PET-OMAD-S (machine-learned potential) run on orthorhombic Ag₇Cu₃ (space group Amm2) finished: average volume per atom = 15.1 Å³/atom
PBEsol run on Rb2AgPS4 (space group P-1) finished: average volume per atom = 26.6 Å³/atom
PBEsol run on ZnSnO3 (space group Pnc2) finished: average volume per atom = 11.0 Å³/atom
r2SCAN run on monoclinic Cs₂Sr₄BiSbO₁₀ (space group C2/m) finished: average volume per atom = 17.2 Å³/atom
PBEsol run on ZrAuCu4 (space group F-43m) finished: average volume per atom = 13.6 Å³/atom
SevenNet-l3i5 (machine-learned potential) run on orthorhombic Ni₄Pd₃Al (space group Fmmm) finished: average volume per atom = 13.0 Å³/atom
r2SCAN+SOC run on Ru4Pd4Sb3As (space group P-43m) finished: average volume per atom = 17.8 Å³/atom
r2SCAN-L run on TaPt4 (space group I4/m) finished: average volume per atom = 15.9 Å³/atom